Simulation summary

low-density a-InGaZnO4 (ρ = 5.53 g/cm³), Ga atom (bonded to 4 O; 3.66 Å from the defect) at an O vacancy (charge 0; the missing O was bonded to 2 In and 1 Ga; nearest metals Ga at 1.2 Å, In at 1.8 Å, In at 2.6 Å, Ga at 3.3 Å and Zn at 3.6 Å) by r²SCAN (remark: not checked against measurements; a learned potential made the glass; with the core hole its sign may differ) -> initial-state ΔBE(Ga 1s) vs. the Ga mean in the defect-free film -0.10 eV, change in the atom's initial-state Ga 1s binding energy on introducing the defect -0.31 eV